Computed values

| compound | symmetry | system | theory | remark | result | experiment |
|---|---|---|---|---|---|---|
| UIr2Ge2 | I4/mmm | +2% biaxial strain in the (001) plane | HSE06 hybrid DFT | not the ground state | computed energy band gap 0.00 eV | - |
| LuGe3 | Cmcm, orthorhombic | - | PET-MAD-S 1.6 (machine-learned potential) | - | bulk modulus K 79 GPa | - |
| In2AlSbAs2 | P-3m1 | - | GGA-PBEsol | - | volume per atom 22.7 A^3/atom | - |
| Ga4BNP4 | R3m, rhombohedral | - | MACE-MPA-0 (machine-learned potential) | without LO-TO splitting | highest-frequency Γ mode without LO–TO splitting 503 cm^-1 | - |
| Au2TeBr6 | R-3 | - | rev-vdW-DF2 | - | bulk modulus K 19 GPa | - |
| Zr2TiS3Se3 | R3 | +0.5% uniaxial strain along [11-20] | r2SCAN+D3(BJ) | - | volume per atom 23.0 A^3/atom | - |
| BaCo2GaAs | Cmme, orthorhombic | spin-unpolarized | r2SCAN meta-GGA | - | computed energy band gap 0.00 eV | - |
| InGe2Te3 | Immm, orthorhombic | - | HSE06 hybrid DFT | doubtful: it includes the strain energy of another functional's geometry | formation energy from the elements -0.12 eV per atom | - |
| Ti2Nb3Co5 | P4/mmm, tetragonal | in the Ti2Nb3Ru5 lattice | r2SCAN meta-GGA | - | magnetic moment per atom 0.77 Bohr magnetons per atom | - |
| cubic perovskite SrTaO3 | - | - | DFT-LDA | - | N(E) within ~0.2 eV of EF 0.228 states/eV per atom | - |
| AlB4NP4 | R3m, rhombohedral | - | SCAN+rVV10 | - | volume per atom 11.9 A^3/atom | - |
| Ba2SrNb3O9 | Cmmm | - | SCAN | doubtful: it includes the strain energy of another functional's geometry | formation energy from the elements -3.07 eV per atom | - |
| ordered Co2VSi1.5Ge0.5 | Amm2, orthorhombic | - | r2SCAN meta-GGA | - | a 5.145 angstrom; b-axis lattice constant 5.138 angstrom; c-axis lattice parameter 9.729 angstrom; mass per unit volume 6.386 g/cm^3; average nearest-neighbor distance ⟨dNN⟩ 2.313 angstrom | - |
| CoMn2NbO6 | P1, triclinic | - | TM | - | magnetic moment per atom 0.20 Bohr magnetons per atom | - |
| CuAlTe2 | I-42d | -0.8% uniaxial strain along [100] | r2SCAN meta-GGA | - | computed energy band gap 1.68 eV | unstrained CuAlTe2 (chalcopyrite, I-42d): band gap = 2.06 eV (300 K) |
| Ti4CuAl | P4/mmm, tetragonal | - | MACE-MPA-0 (machine-learned potential) | - | second-order elastic constant C44 86.71 GPa; isotropic Poisson ratio (VRH) 0.336; isotropic aggregate VP 6.229 km s⁻¹; transverse acoustic velocity vT in polycrystalline form 3.097 km s⁻¹; Debye temperature from elastic wave velocities 410.4 K | - |